1. Zr3Pd5 in P4/mmm, #123: PBEsol C33 281.0 GPa, C44 51.70 GPa, Poisson's ratio (Hill) 0.365, isotropic aggregate VP 4.884 km/s, transverse wave speed cT in a polycrystalline solid 2.250 km/s, elastic Debye temperature θD 292.8 K
2. Mg2SnSiN4 in I-42m, #121, at a pressure of 3 GPa: HSE06+BSE index of refraction n at a wavelength of 589 nm accounting for electron-hole attraction 2.298
3. CaZnSSe in R3m: PBEsol theoretical Eg^dir 1.619 eV
4. LuCu6Se8 in Fm-3m, #225: PBEsol bulk elastic modulus 61 GPa
5. KInPo in P21/m: PBEsol G_VRH 8.24 GPa, isotropic Young's modulus in the Voigt–Reuss–Hill (VRH) scheme 21.43 GPa, Poisson's ratio (Hill) 0.300, isotropic aggregate VP 2.346 km/s, transverse wave speed cT in a polycrystalline solid 1.254 km/s, elastic Debye temperature θD 123.7 K
6. Pd2Ni13 in P-1: PET-OMat-S (machine-learned potential) G_VRH 80.39 GPa, isotropic Young's modulus in the Voigt–Reuss–Hill (VRH) scheme 212.4 GPa, Poisson's ratio (Hill) 0.321, isotropic aggregate VP 5.681 km/s, transverse wave speed cT in a polycrystalline solid 2.918 km/s, elastic Debye temperature θD 431.8 K
7. InGaSSe, 2D form, biaxially strained in plane by +1.5%: r2SCAN (remark: doubtful) ionization energy 5.73 eV
8. WN2 in R-3m: r²SCAN+SOC formation enthalpy 0.27 eV per atom